DFT-r2SCAN run on amorphous In-Ga-Zn-O (In:Ga:Zn = 3:1:1), In atom (bonded to 5 O at 2.02 to 2.30 Å), quenched structure 3, no defects (remark: such values missed their lab check, which had only other elements; a learned potential made the glass; the sign means little, as η is near 1) finished: quadrupole coupling C_Q of ¹¹⁵In = -348 MHz, field-gradient asymmetry η = 0.97
r²SCAN+rVV10//rev-vdW-DF2 run on *SiH3CH2CHCH2 → *SiH2CH2CHCH2 + *H on the Co/Si-terminated CoSi(100) facet (remark: the same calculation in rev-vdW-DF2 missed its lab check; the barrier may be too low, as DFT didn't follow the whole path; it probably has a faster way to split; the slab's lower magnetic state isn't used) finished: activation barrier from the adsorbed reactant = 0.21 eV, energy of the transition state relative to the gas-phase reactant = -2.32 eV
DD-PBE0 on HSE06 geometries run on hexagonal La2O3, complex formed by an interstitial H atom and an O interstitial, charge 0, spin 1/2, about Cs symmetry, nucleus: La with 7 O at 2.32 to 2.68 Å, 2.32 Å from the atom with the most spin (remark: this charge is never the stable one) finished: net spin on the atom (in its Voronoi cell) = 0.027 electrons
r²SCAN with semicore states run on amorphous In-Ga-Zn-O (In:Ga:Zn = 1:2:1), O atom (bonded to 1 In and 2 Ga at 1.85 to 2.14 Å), quenched structure 2, no defects (remark: such values missed their lab check; a learned potential made the glass) finished: quadrupole coupling C_Q of ¹⁷O = 5.37 MHz
binary-encounter-Bethe (BEB) theory on Hartree-Fock orbitals with an ωB97M-V threshold run on gaseous AlH(iBu), name: hydrido(isobutyl)aluminium (remark: not checked against measurements) finished: electron-impact ionization rate coefficient (Maxwellian electrons, kT = 2 eV) = 9.4e-16 m³/s, electron-impact ionization rate coefficient (Maxwellian electrons, kT = 3 eV) = 5e-15 m³/s, electron-impact ionization rate coefficient (Maxwellian electrons, kT = 5 eV) = 2.5e-14 m³/s, electron-impact ionization rate coefficient (Maxwellian electrons, kT = 10 eV) = 1.1e-13 m³/s
r²SCAN+rVV10 run on silicon-rich hydrogenated amorphous silicon nitride (SiN:H) with 13% H (modelled as Si52N56H16), reaction Si-N + H2O → Si-OH + H-N of one molecule with one Si-N bond, at one 1.71 Å bond picked as typical, with the attacked Si bonded to 4 N, and the leaving N to 3 Si at angles of 105° and 117° to the bond (remark: the glass is a bond-switching model) finished: zero-point correction to the energy of the molecule beside the bond before it reacts (relative to the free gas and the empty glass) = 0.07 eV
ωB97M-V//ωB97X-D3(BJ) run on gaseous SiHFI, name: fluoroiodosilyl radical finished: root-mean-square radius of the orbital emptied by vertical ionization = 1.9 Å
r²SCAN+rVV10 run on rearranged fluorinated rutile TiO2(110) with F at terminal and bridging sites, after HF adsorption to a coverage of 1.7 nm⁻², simulation cell with a 1.15 nm² cross-section parallel to the surface (remark: a rebuilt layer, which a real surface needn't reach; sensitive to the slab's thickness) finished: mean Bader charge before the modification (surface O bonded to 1 H of the added atoms) = -1.11 e, mean Bader charge after the modification (surface O bonded to 1 H of the added atoms) = -1.29 e, mean length of the intact back bonds to Ti before the modification (surface O bonded to 1 H of the added atoms) = 1.925 Å, mean length of the intact back bonds to Ti after the modification (surface O bonded to 1 H of the added atoms) = 2.114 Å
PBE0-D3(BJ)//ωB97X-D3(BJ) run on unimolecular decomposition of MoO2Cl2(OH2)(g) to MoO2Cl(OH2)(g) and Cl(g) (remark: not checked against measurements) finished: bond dissociation energy at 0 K = 3.53 eV
PBEsol ΔSCF on r²SCAN+rVV10 geometries run on bare, unpassivated (110) NiAl, C atom (bonded to H and 2 C, and to Ni of the surface; one of 2 alike) of intact adsorbed thiophene, surface coverage 1.08 nm⁻² (remark: not checked against measurements) finished: core-level C 1s binding-energy shift (relative to C bonded to H and 2 C in gaseous thiophene, after adding the adsorbate-free surface's work function) = -1.18 eV
a collision-limit estimate on ωB97M(2)//PBE0-D3(BJ) run on the gas-phase reaction TiFCl3 → TiFCl2 + Cl (remark: not checked against measurements) finished: log10 of an upper bound on the high-pressure rate constant in s⁻¹ (200 °C) = -24.3, log10 of an upper bound on the high-pressure rate constant in s⁻¹ (300 °C) = -17.1, log10 of an upper bound on the high-pressure rate constant in s⁻¹ (400 °C) = -12.0
a collision-limit estimate on r²SCAN-D4//PBE0-D3(BJ) run on gas-phase reaction Pt(CO)2 → Pt(CO) + CO (remark: not checked against measurements) finished: log10 of an upper bound on the high-pressure rate constant in s⁻¹ (200 °C) = -7.6, log10 of an upper bound on the high-pressure rate constant in s⁻¹ (300 °C) = -3.3, log10 of an upper bound on the high-pressure rate constant in s⁻¹ (400 °C) = -0.3
rev-vdW-DF2 run on adsorbed WO on W(110) finished: shortest bond from adsorbate W to surface W = 2.53 Å, shortest bond from adsorbate O to surface W = 2.02 Å, W-O bond length within the adsorbate = 1.84 Å
HSE06 ΔSCF run on coherent epitaxial film of Al0.5Ga0.5N on the (0001) surface of GaN, N atom (bonded to 2 Al at 1.91 Å and 2 Ga at 1.96 to 1.97 Å; 6.1 Å into the Al0.5Ga0.5N from the interface at the Ga face (0001) of GaN) in a stack (remark: atoms' shifts narrowly missed their lab check; one small model of the interface; the alloy is an ordered stand-in; includes this model's interface dipole) finished: core-level N 1s binding-energy shift (relative to the mean line inside the GaN) = -0.07 eV
rev-vdW-DF2 run on bare Cu(100) surface, ordered monolayer of the phosphonic acid C2H7O3P (R-PO(OH)2 → RPO3H* + ½ H2, R = ethyl), Γ = 4.51 molecules nm⁻², 2/cell finished: mean number of bonds to the surface = 2.5 per molecule, mean bond length from the molecule's O to the surface's Cu = 2.10 Å
transition-state theory on ωB97M-V//r²SCAN+rVV10 run on Si(100)-(2×1) with H-Si-Si-H surface dimers (one H per dimer atom), reaction Si-H* + SiMe3(NMe2) → Si-SiMe3* + HNMe2 (SiMe3(NMe2) = (dimethylamino)trimethylsilane), A = 1.18 nm², P = 10 Pa (remark: r2SCAN+rVV10 missed its lab check on sticking probabilities) finished: log10 of the net rate per site in s⁻¹, ignoring competing reactions (150 °C) = -13.7, log10 of the net rate per site in s⁻¹, ignoring competing reactions (250 °C) = -11.4, log10 of the net rate per site in s⁻¹, ignoring competing reactions (350 °C) = -9.9, log10 of the net rate per site in s⁻¹, ignoring competing reactions (450 °C) = -8.7
LAK on r²SCAN geometries run on amorphous In-Ga-Zn-O (In:Ga:Zn = 2:2:1), O atom (bonded to 3 In and 1 Zn; 2.77 Å from the defect) at interstitial H (charge -1; as H on metal; nearest metals Zn at 1.6 Å, In at 2.0 Å, In at 3.3 Å, Ga at 3.4 Å and In at 3.6 Å) (remark: such values missed their lab check; a learned potential made the glass; usually not the lowest form at this charge; includes a lasting rearrangement of the glass) finished: quadrupole coupling C_Q of ¹⁷O = -2.90 MHz
HSE06 (relaxed in HSE06) run on substitutional chlorine impurity (Cl_O) in amorphous InGaZnO4, avg. over sites (remark: a learned potential made the glass; not checked against measurements) finished: reaction energy of filling the O vacancy (negative if favourable) (from ½Cl2, charge 0 when empty and +1 when filled, Fermi level at the conduction band minimum) = -1.68 eV, reaction energy of filling the O vacancy (negative if favourable) (from ½Cl2, charge +2 when empty and +1 when filled, Fermi level at the conduction band minimum) = -1.84 eV
scalar-relativistic MP2 run on single gas-phase pair of neutral As and Ba atoms, lowest potential curve found, separated-atom asymptote set to zero (remark: not checked against measurements) finished: interaction energy (1.3 Å apart) = 68.92 eV, interaction energy (1.4 Å apart) = 46.84 eV, interaction energy (1.5 Å apart) = 31.65 eV, interaction energy (1.8 Å apart) = 9.238 eV, interaction energy (2 Å apart) = 3.339 eV, interaction energy (2.2 Å apart) = 0.501 eV
RPBE//rev-vdW-DF2 run on C2H4 adsorbed on Si-terminated PtSi(011) (axes b < a < c) (remark: the same calculation in rev-vdW-DF2 missed its lab check) finished: adsorption energy (negative if bound) = -1.32 eV, formation energy (against CH4(g) and H2(g)) = 1.11 eV
DFT-r2SCAN run on InAs (space group F-43m) doped with 6.6×10²⁰ cm⁻³ Se occupying 3.7% of the As sublattice, periodic doping, neutral charge state, lattice vectors held at pristine r2SCAN+rVV10 values, SOC off (remark: the same calculation in HSE06 missed its lab check) finished: computed change in the band gap on doping (between the host-like band edges) = -0.020 eV
ωB97M-V/SMD//B3LYP-D4 run on water attack facilitated by NH3(aq) on the SiN_x model cluster SiF3-NHSiH3 with rupture of the Si–N bond, with 3 extra explicit water molecules and 1 M etchant, via an associative route (remark: this method missed its lab check; ωB97M-V's Si-N barriers are far below those from measured etch rates) finished: gas-phase electronic part of the Gibbs energy barrier at 25 °C = 19.6 kJ/mol, continuum solvation part of the Gibbs energy barrier at 25 °C = 29.6 kJ/mol, zero-point part of the Gibbs energy barrier at 25 °C = -13.6 kJ/mol, thermal enthalpy part of the Gibbs energy barrier at 25 °C = 0.0 kJ/mol, entropic (-TΔS) part of the Gibbs energy barrier at 25 °C = -1.9 kJ/mol
r²SCAN+rVV10 run on polar orthorhombic (Pca21) ZrO2 with La on 6.25% of the cation sites, Ge on 3.12% of the cation sites and compensating vacancies on 1.56% of the O sites, stress-free, one quasi-random Zr29La2GeO63 cell, uniform polarization reversal through the tetragonal structure finished: volume per cation site (at the transition state) = 34.56 Å³, computed band gap (at the transition state) = 4.2 eV
DFT-HSE06 run on tetragonal HfO2:Si (P42/nmc, Si at 12.5% of cations), zero pressure, one Hf28Si4O64 SQS (remark: not checked against measurements; the tetragonal cell is distorted, and is tetragonal only on average) finished: computed band gap (counting any defect levels) = 5.7 eV
r²SCAN+rVV10 run on a free-standing (100) film of 8 cation layers cut from rock salt (Fm-3m) MgO, 2×2 cell, with 2 × (O replaced by 2 F) on each face per 35 Å² cell (remark: not checked against measurements; the k-mesh can miss a band edge) finished: electron affinity (from the bulk band edge, mean of both faces) = 0.76 eV
DFT-r2SCAN run on amorphous In-Ga-Zn-O (In:Ga:Zn = 2:1:1), In atom (with a share of the trapped electrons; neighbours O at 2.14, 2.16, 2.28 and 2.60 Å; nearest metal In at 2.84 Å; 4.36 Å from the defect) at interstitial H (charge -1; as a hydroxyl; nearest metals Ga at 2.4 Å, In at 2.5 Å, In at 2.6 Å, Zn at 2.7 Å and In at 3.0 Å) (remark: not checked against measurements; a learned potential made the glass; it may ionize in a larger cell; metals trap two of the electrons, and in HSE06 such forms are almost never as stable as charge +1; without the cell's charged background, about 0.2 eV higher per unit of positive charge; with the core hole its sign may differ) finished: initial-state In 1s binding-energy shift (relative to its element's mean in the defect-free film) = 0.51 eV, initial-state In 1s binding-energy shift (relative to the same atom without the defect) = 0.24 eV
scalar-relativistic LDA run on single gas-phase pair of neutral Ba and Ta atoms, lowest potential curve found, separated-atom asymptote set to zero (remark: not checked against measurements; lacks spin-orbit coupling, which matters here) finished: interaction energy (2 Å apart) = 1.711 eV, interaction energy (2.2 Å apart) = -0.768 eV, interaction energy (2.4 Å apart) = -1.779 eV, interaction energy (2.6 Å apart) = -2.223 eV
PBE0-D3(BJ) run on the gas-phase reaction SbCl3(PMe3) → SbCl3 + PMe3 (remark: not checked against measurements) finished: bond dissociation enthalpy at 298 K = 75.0 kJ/mol, reaction entropy at 298 K and 1 bar = 164 J/(mol K)
HSE06 on r²SCAN geometries run on amorphous In-Ga-Zn-O (In:Ga:Zn = 1:3:6), O atom (bonded to 1 Ga and 2 Zn at 1.79 to 1.97 Å) (the lower in coupling of 2 such), quenched structure 2, no defects (remark: such values missed their lab check; a learned potential made the glass) finished: quadrupole coupling C_Q of ¹⁷O = -5.26 MHz
rev-vdW-DF2 run on the reaction TiBr3* → TiBr2* + Br* on N/Ti-terminated TiN(100) finished: Ti-Br distance in the transition state (breaking bond) = 3.76 Å, magnitude of the transition state's imaginary frequency (rigid slab) = 48 cm-1, net Bader charge on the adsorbate in the transition state = -0.60 e, zero-point correction to the forward barrier = -0.01 eV
PBE0-D3(BJ)/SMD//B3LYP-D4 run on Ga–P bond cleavage in Ga(OH)2(H2O)-PH2 (a cluster model of GaP) by HF in aqueous solution, no further explicit waters, etchant at 1 mol/L, a path on which the metal first binds the new group (remark: this method missed its lab check; the metal has fewer neighbors than in many solids, so may react far more easily than its film; the metal may hold too few waters; ωB97M-V's barriers on metals are below measured ones) finished: Gibbs energy barrier at 25 °C (largest rise from the reactants or any minimum reached first) = 67.9 kJ/mol, log10 of the Eyring rate per bond in s⁻¹ (25 °C, 1 mol/L of etchant) = 0.9
DFT-HSE06 run on wurtzite AlN [P63mc, no. 186], N-on-Al antisite, charge +3, spin 1/2, about Cs symmetry, nucleus: Al with 4 N at 1.86 to 1.89 Å, 1.88 Å from the atom with the most spin, mean of 2 alike (remark: the isotropic part lacks core polarization) finished: isotropic ²⁷Al hyperfine coupling a = -29.8 MHz, axial ²⁷Al hyperfine coupling b (A∥ = a + 2b) = 1.33 MHz